When S on N's site next to Zr on Al's site in wurtzite AlN (P63mc) (charge 0, spin 1, about C3v symmetry, nucleus: Al with 4 N at 1.87 to 1.96 Å, 2.76 Å from the atom with the most spin, mean of 3 alike) is calculated with DD-PBE0 on HSE06 geometries, the quadrupole coupling constant CQ(²⁷Al) is -4.07 MHz and the net unpaired spin inside the atomic Voronoi polyhedron is 0.049 electrons.